Calculated properties

| Formula | Symmetry | Case | Functional | Remark | Result |
|---|---|---|---|---|---|
| monoclinic Tl2CdO2Cl4 | Cm, monoclinic | - | r2SCAN+rVV10 | - | net spin moment 0.00 μ_B/atom |
| high-k/metal gate stack of MoC, 2.3 nm HfO2 and 0.4 nm interfacial SiO2 whose cap plane contains 1 Sc, oxygen plane 3 N and contact plane 2 Re | - | - | PBEsol interface line-up with HSE06 oxide band edges | - | effective work function φ_eff 4.65 eV |
| LAU-type SiO2 at 385 K and 3 bar | - | Xe alone | The DFT code (rVV10) | - | intracrystalline transport barrier 7.80 RT; log10 of the Henry coefficient KH in mol/(kg bar) 1.57 |
| BOF | Iba2 | - | r2SCAN+D4 | - | net spin moment 0.00 μ_B/atom |
| Y2In | P63/mmc | - | PBE | - | net spin moment 0.15 μ_B/atom |
| RaCuP | P63/mmc | - | r2SCAN+rVV10 | - | D_calc 7.26 g/cm3; energy of cohesion 3.87 eV/atom; total density of states (TDOS) at EF 0.12 per eV per atom |
| monoclinic Ni2FeTe2 | P21/m, monoclinic | - | r2SCAN | - | D_calc 7.66 g/cm3; energy relative to the most stable decomposition products 96 meV atom⁻¹; energy of cohesion 3.78 eV/atom; total density of states (TDOS) at EF 0.61 per eV per atom |
| B2 CaPd | - | - | r2SCAN+rVV10 | - | net spin moment 0.00 μ_B/atom |
| trigonal BaPbTeO6 | P312, trigonal | - | HSE06 | - | computed band gap 3.41 eV |
| tetragonal Rh3Te | I4/mmm, tetragonal | - | r2SCAN | - | atomic volume 19.3 A^3/atom |
| tetragonal ThAsS | P4/nmm, tetragonal | - | r2SCAN+rVV10 | - | atomic volume 22.3 A^3/atom |
| orthorhombic barium bromide | Pbca, orthorhombic | - | r2SCAN | - | computed band gap 5.33 eV |
| rhombohedral neodymium magnesium titanate | R-3, rhombohedral | - | r2SCAN | 4f moments left out | net spin moment 0.00 μ_B/atom |
| fourfold vacancy beside La in HfO2 at Δμ(O) = −4.5 eV | - | - | r2SCAN (Freysoldt) | - | thermal ionization energy of the first trapped electron 1.83 eV; lattice relaxation energy for the first electron 0.998 eV; effective correlation energy U 0.667 eV |
| Si: silicon with 1 B and 2 Zn added, and 1 Si removed, in charge state +1, structure 699dfa | - | - | PBEsol | - | energy change from the start -0.17 eV |
| kyawthuite (bismuth antimonate) | - | - | r2SCAN+D4 | - | D_calc 8.43 g/cm3; energy relative to the most stable decomposition products -78 meV atom⁻¹ |